Calculated properties

Compound & Symmetry & System & Functional & Remark & Result \\
\hline
rutile GeO2 & P42/mnm & vanadium (V, which isn't a vacancy) on Ge's site, charge -1, spin 1, about D2h symmetry, nucleus: O with 3 Ge at 1.86 to 1.93 Å, 3.46 Å from the atom with the most spin, mean of 4 alike & HSE06 & - & principal component of A(¹⁷O) with the smallest absolute value -1.40 MHz; intermediate-magnitude principal value of the ¹⁷O hyperfine tensor -1.74 MHz; ¹⁷O HFC principal value Aii (greatest in magnitude) -2.34 MHz; core correction A1c to the ¹⁷O Fermi-contact hyperfine coupling 0.09 MHz \\
Zn interstitial in a-Ir45Ta55 & - & inserted into the largest voids, then relaxed, average over sites & RPBE on r²SCAN geometries & the same calculation in r2SCAN missed its lab check; a learned potential made the glass; other atoms move most in some hops; single hops understate the barrier to diffusion & lowest single-hop migration barrier 1.32 eV \\
a-InGaZnO (In:Ga:Zn = 1:4:1) & - & O atom (bonded to 3 Ga and 1 Zn; 2.84 Å from the defect) at an O vacancy holding one H (charge +1; as H on metal; the missing O was bonded to 2 Ga; nearest metals Ga at 1.8 Å, Ga at 2.4 Å, Zn at 2.7 Å, Ga at 2.9 Å and Zn at 3.0 Å) & LAK on r²SCAN geometries & such values missed their lab check; a learned potential made the glass & ¹⁷O quadrupole coupling constant (C_Q) 2.29 MHz \\
hydroxylated anatase TiO2(001), with 4.7 terminal OH per nm² & - & O atom (bonded to C, and to Ti of the surface) of intact adsorbed EtCOOH, coverage 0.78 per nm² & r²SCAN ΔSCF on r²SCAN+rVV10 geometries & not checked against measurements; the real surface's full reconstruction is left out & O 1s core-electron binding-energy shift relative to molecular propanoic acid in the gas phase, O bound to C -0.30 eV; initial-state part of the O 1s shift (relative to O bonded to C in gaseous EtCOOH) 1.55 eV; final-state (screening) part of the O 1s shift (relative to O bonded to C in gaseous EtCOOH) -1.85 eV \\